Calculated properties

| Formula | Symmetry | Method | Density of states at the Fermi level [per eV per atom] |
|---|---|---|---|
| Li15Si4 | I-43d | DFT (r2SCAN) | 0.33 |
| AuAgPdCa | I$\bar{4}$m2, No. 119 | DFT (r2SCAN) | 0.25 |
| CdPbTl$_{4}$O$_{8}$ | R3m, No. 160 | DFT (r2SCAN) | 0.046 |
| AuSc$_{2}$Si$_{2}$ | C2/m, No. 12 | DFT (r2SCAN) | 0.52 |
| Cr$_{6}$SrGe$_{6}$ | Amm2, No. 38 | DFT (r2SCAN) | 0.31 |
| Ga$_{2}$AuPtSr | P4/nmm, No. 129 | DFT (r2SCAN) | 0.44 |
| Au$_{6}$Pd$_{12}$Ni | R$\bar{3}$, No. 148 | DFT (r2SCAN) | 0.73 |
| NiCeSb$_{2}$ | P2$_{1}$/m, No. 11 | DFT (r2SCAN) | 0.74 |